DFT results

* an O vacancy near the interface of amorphous HfO2 on amorphous Al2O3, 5.2 Å into the amorphous HfO2 from interface 2, at a site bonded to 4 Hf: HISS (remark: one site in one model; a lower structure may be missing; the same calculation in HSE06 missed its lab check) (+2/0) charge transition level above the VBM of amorphous HfO2 4.46 eV
* H_i near the a-HfO2/a-SiO2 interface, 2.3 Å into the amorphous SiO2 from interface 2, bonded to 1 O at charge +1, bonded to 1 Si at charge -1: TASK (remark: one site in one model; a metastable level in HSE06; includes a wider rearrangement of the stack; the H stays a proton, with its electrons on the stack's own atoms; not converged with the cell's size; the same calculation in HSE06 missed its lab check) (0/-1) charge transition level above the VBM of amorphous HfO2 1.04 eV